We ran r2SCAN+rVV10 on C28H28N4O2S2 (P-1) and found that its electron mass (at 6° from the normal to the bc plane) is 18 m_e and its electron mass (at 26° from the normal to the ac plane) is 39 m_e.
We ran r2SCAN+rVV10 on HgPuCl6 (C2/m) and found that its nearest neighbours (Pu–Cl) is 2.56 Å and its nearest neighbours (Hg–Cl) is 2.62 Å.
We ran DFT-r2SCAN on hexagonal C₂Nb₄SeSn (P-6m2) and found that its interband ε2 (3 eV) is 11 and its interband ε2 (5 eV) is 11.
When orthorhombic GeSe₂ (Ibam) is calculated with r2SCAN+rVV10, the electrons per atom (filled shells, Ge 4s) is 1.3, the band centre from the valence band top (filled shells, Ge 4s) is -9.21 eV, the electrons per atom (filled shells, Ge 4p) is 2.2, the electrons per atom (filled shells, Se 4p) is 4.4 and the band centre from the valence band top (filled shells, Se 4p) is -2.11 eV.
We ran DFT-r2SCAN on monoclinic N₅OZr₆ (C2/m) and found that its elastic constant (C44) is 173 GPa, its elastic constant (C55) is 169 GPa, its elastic constant (C66) is 136 GPa, its elastic constant (C15) is -42.3 GPa, its elastic constant (C25) is 45.3 GPa and its elastic constant (C35) is 2.3 GPa.
We ran r2SCAN+rVV10 on monoclinic As₆Pa₂Rb₃U (C2/m) and found that its effective density of valence states at 300 K is 2.2e+20 per cm³, its distance to the next valence band of its spin is 0.12 eV and its distance to the valence top of the other spin is 0.09 eV.
When TaTe5 (Cmcm) is calculated with r2SCAN+rVV10, the mean Bader charge (Ta) is 1.38 e and the mean Bader charge (Te) is -0.28 e.
When hexagonal AgCuLa₂Si₂ (P-6m2) is calculated with DFT-r2SCAN, the interband ε2 (3 eV) is 11 and the interband ε2 (5 eV) is 9.0.